Simulation summary

1. (OH + H)/AlN(10-10) at full coverage (one OH atop each surface Al, one H atop each surface N), band of the bend of OH bonded to Al (mixed with the Al-O stretch of OH bonded to Al; 3 modes per cell) at the reacting site before the step O-H* + SiMe3(NMe2) → O-SiMe3* + HNMe2, 0.9 nm² cell: r2SCAN+rVV10 relative weight of the specified vibration in the band 62 %
2. α-cristobalite SiO2(101) with 4.9 single silanols per nm², band of the torsion of OH bonded to Si (one mode per cell) at the reacting site before the step Hf-O-H* + SiH(NMe2)3 → Hf-O-SiH(NMe2)2* + HNMe2 (earlier: HfCl4 binds at O-H and loses Cl as HCl, then H2O replaces the grafted group's Cl with OH, releasing HCl (three times)), 1.6 nm² cell: r2SCAN+rVV10 relative weight of the specified vibration in the band 76 %
3. bare monoclinic HfO2 (-111) slab, band of the rock of CH3 bonded to N (the highest in wavenumber of 3 such; 2 modes per cell) at the reacting site after the step SiMe2(NMe2)2 → SiMe2(NMe2)* + NMe2*, 1.3 nm² cell: r2SCAN+rVV10 (remark: the product may have lower forms) relative weight of the specified vibration in the band 67 %
4. pristine Ir(111), band of the torsion of CH3 bonded to N (mixed with the skeletal bend at Ti bonded to three Ir and three N; 5 modes per cell) at the reacting site after the step Ti(NMe2)4 → Ti(NMe2)3* + NMe2*, 1.0 nm² cell: r2SCAN+rVV10 (remark: the product may have lower forms) relative weight of the specified vibration in the band 45 %
5. clean Ge(001)-(2×1) surface, band of the bend of GeH bonded to B and two Ge (mixed with the rock of BH2 bonded to two Ge; the higher in wavenumber of 2 such; one mode per cell) at the reacting site after the step BH3(g) → BH2* + H* (at the two atoms of one dimer (bare Ge and bare Ge)), 2.6 nm² cell: r2SCAN+rVV10 (remark: other bonds also changed, which the equation doesn't show; the product may have lower forms) relative weight of the specified vibration in the band 69 %
6. pristine Al(111), band of the bend of CH bonded to two C and Ru (mixed with the bend of CH bonded to two C; the 3rd highest in wavenumber of 6 such; 3 modes per cell) at the reacting site after the step RuCp2 → Ru(C5H5)* + C5H5*, 1.1 nm² cell: r2SCAN+rVV10 (remark: the product may have lower forms) relative weight of the specified vibration in the band 51 %
7. Ru(0001), with a quarter layer of O in hcp hollows (2×2), band of the bend of CH bonded to two C and Pt (mixed with the C-C stretch of CH bonded to two C and Pt; antisymmetric deformation of CH3 bonded to Pt; the highest in wavenumber of 5 such; one mode per cell) at the reacting site after the step Pt(MeCp)Me3 → C9H15Pt* + H* (Pt(MeCp)Me3 dissociates at a C-H bond of the ring's methyl), 1.0 nm² cell: r2SCAN+rVV10 (remark: the product may have lower forms) relative weight of the specified vibration in the band 46 %
8. otherwise hydrogen-passivated Si0.75Ge0.25(001)-2×1 surface, band of the rock of SiH3 bonded to Si (mixed with the motion of the slab's own bonds; 4 modes per cell) at the reacting site after the step Si2H6(g) → SiH3* + SiH3* (at the two atoms of one dimer (bare Si and bare Si)), 2.4 nm² cell: r2SCAN+rVV10 (remark: the product may have lower forms) relative weight of the specified vibration in the band 79 %
9. β-Si3N4(0001) with NH2 and NH coverages of 6.0 and 6.0 nm⁻², band of the symmetric Si-N stretch of NH bonded to two Si (mixed with the symmetric Si-C stretch of CH3 bonded to Si; rock of CH3 bonded to Si; one mode per cell) at the reacting site after the step N-H* + SiMe2(NMe2)2 → N-SiMe2(NMe2)* + HNMe2, 1.5 nm² cell: r2SCAN+rVV10 (remark: the product may have lower forms; less sure, as it couples to atoms that were held) relative weight of the specified vibration in the band 31 %
10. pristine Mo(110), band of the rock of CH3 bonded to C (mixed with the bend of CH bonded to two C and three Mo; bend of CH bonded to two C, Mo and Pt; one mode per cell) at the reacting site after the step Pt(MeCp)Me3 → Pt(MeCp)Me2* + Me*, 1.1 nm² cell: r2SCAN+rVV10 (remark: other bonds also changed, which the equation doesn't show; the product may have lower forms) relative weight of the specified vibration in the band 48 %
11. a-InGaZnO4 with 6.9 surface OH sites per nm², band of the twist of CH2 bonded to C and N (mixed with the rock of CH3 bonded to C; the lower in wavenumber of 2 such; one mode per cell) at the reacting site before the step O-SiH2(NEt2)* + H2O → O-SiH2(OH)* + HNEt2 (earlier: SiH2(NEt2)2 binds at O-H and loses NEt2 as HNEt2), 1.2 nm² cell: r2SCAN+rVV10 (remark: one small patch, and a learned potential made the glass) relative weight of the specified vibration in the band 78 %
12. p(2×2) asymmetric-dimer phase of bare Si(100), band of the antisymmetric Hf-Cl stretch of Cl bonded to Hf (mixed with the motion of the slab's own bonds; one mode per cell) at the reacting site after the step HfCl3* → HfCl2* + Cl* (earlier: HfCl4 dissociates at its bond to Cl), 1.2 nm² cell: r2SCAN+rVV10 (remark: the product may have lower forms; less sure, as it couples to atoms that were held) relative weight of the specified vibration in the band 51 %